Computed values

Formula	Symmetry	Case	Functional	Electron band mass [m_e]
Al4Ge3Sb4SiO24	No. 25	-	r²SCAN+rVV10	0.34
Lu4Sn3O12	P-1	carriers: electrons	HSE06 with spin-orbit coupling where it matters, over all directions	0.39